crystal & symmetry & case & functional & remark & result \\
\hline
In7GaSe5S3 & P3m1 & P substituting for S (site 3 of 3), 1 in 12 & rVV10 & - & total magnetization of the cell 0.924 Bohr magnetons; highest spin magnetic moment among all atomic sites 0.204 Bohr magnetons \\
Cs3Na3As2 & R-3m & neutral Cs vacancy (13-fold site), 32-atom cell & r²SCAN & - & total magnetization of the cell 1 Bohr magnetons; highest spin magnetic moment among all atomic sites 0.141 Bohr magnetons \\
Heusler Co₂MnGa & - & Zn_{Mn}, 1 in 8 & WC & doubtful & total magnetization of the cell 29.33 Bohr magnetons \\
Cs3GeF7 & P4/mbm & Sb substituting for Ge, 1 in 4 & r²SCAN+D3(BJ) & - & total magnetization of the cell 1 Bohr magnetons; highest spin magnetic moment among all atomic sites 0.227 Bohr magnetons \\
B₄P₂AsSb & No. 115 & neutral v_{As}, 32-atom cell & GGA-PBEsol & - & total magnetization of the cell 0.998 Bohr magnetons; highest spin magnetic moment among all atomic sites 0.095 Bohr magnetons \\
alpha-PbO2 & Pbcn & Zn substituting for Pb, 1 in 8 & PBEsol+U & - & total magnetization of the cell 2.031 Bohr magnetons; highest spin magnetic moment among all atomic sites 0.434 Bohr magnetons \\
tetragonal SiS2 & I-42d & Mg substituting for Si, 1 in 8 & mBJ & - & total magnetization of the cell 2 Bohr magnetons; highest spin magnetic moment among all atomic sites 0.311 Bohr magnetons \\
CsKAgSb & No. 40 & neutral v_{K}, 32-atom cell & HSE06 & doubtful & total magnetization of the cell 1 Bohr magnetons \\